Simulation summary

Calculations on HCl(ads) → Cl(ads) + H(ads) on NiSi2(111) (Si termination) with 10.4 Si nm⁻² preadsorbed (1.15 nm² of surface per periodic cell) with rev-vdW-DF2 (remark: not checked against measurements) yield a reaction energy (each species adsorbed separately) of -1.61 eV.
Calculations on the reaction Ir(cod)* → Ir* + cod* on Ir(100) (cod: 1,5-cyclooctadiene) with r2SCAN+rVV10//rev-vdW-DF2 (remark: this method puts whole depositions too far uphill) yield a reaction energy (each species adsorbed separately) of 0.44 eV.
Calculations on the reaction Si-O + HBr → Si-Br + H-O of one molecule with one Si-O bond in amorphous phase of MgSiO3 (for cleavage of an individual 1.64 Å Si–O bond chosen for a low-lying transition state, target Si bearing 4 O, departing O shared by 2 Si and 1 Mg at 124° and 130° to that bond) with PBE0-D3(BJ) on r2SCAN+rVV10 geometries (remark: the same calculation in r2SCAN+rVV10 missed its lab check on reaction energies; a learned potential made the glass; other bonds change too; the search is unsure in glasses with a metal) yield a reaction energy (from the free gas and the empty glass, negative if favourable) of 1.64 eV.
Calculations on HCOOH* dissociation into HCOO* + H* on the Ru(10-15) surface at an acac coverage of 1.8 nm⁻² (1.69 nm² cell, acac: acetylacetonate) with r2SCAN+rVV10//rev-vdW-DF2 (remark: not checked against measurements) yield a reaction energy (each species adsorbed separately) of -1.21 eV.